1. tetragonal ErSF (P4/nmm), (1 0 0) surface, slab thickness = 3.7 Å: v2-sregTM (remark: not the ground state) magnetic moment 1.0 μB per atom
2. CoFe (Pm-3m), (110) surface, 4.0 Å film: GGA-PBEsol magnetic moment 2.3 μB per atom
3. monoclinic CoCrS2Br2 (P21/m): vdW-DF magnetic moment 0.5 μB per atom
4. tetragonal ScFe4P2 (P42/mnm), (1 0 0) surface, slab thickness = 10.2 Å: LDA magnetic moment 0.4 μB per atom
5. hexagonal Mn2Ge (P63/mmc), (10-10) surface, slab thickness = 10.7 Å: r²SCAN magnetic moment 2.1 μB per atom
6. monoclinic GdRuO4 (P21/c): GGA-PBEsol (remark: not the ground state) magnetic moment 1.2 μB per atom
7. monoclinic NbCrTe5 (P21/m), (0 1 0) surface, slab thickness = 9.6 Å: GGA-PBEsol magnetic moment 0.4 μB per atom
8. Ru4CoNi2 (Fmm2): BEEF-vdW magnetic moment 0.1 μB per atom
9. Ti3Te4, (110) film, about 7 Å thick, with Se for the outermost Te: HSE magnetic moment 0.3 μB per atom
10. monoclinic Sb2CrS6 (C2/m), 2D slab, 2 layers thick: rVV10 magnetic moment 0.2 μB per atom
11. Mn3FeB2C2 (Pm): r²SCAN+SOC magnetic moment 1.4 μB per atom
12. CsVMo2O8 (P-3m1), (10-10) surface, 4.9 Å film: HISS magnetic moment 0.2 μB per atom
13. MnAuZn2 (I-4m2), (100) surface, 8.0 Å film: HSE magnetic moment 1.1 μB per atom
14. Cr2As (P4/nmm): TASK magnetic moment 1.7 μB per atom
15. tetragonal CoNi2Cu (I4/mmm): LDA magnetic moment 0.7 μB per atom
16. Eu2H3Br (P-3m1): GGA-PBEsol magnetic moment 2.3 μB per atom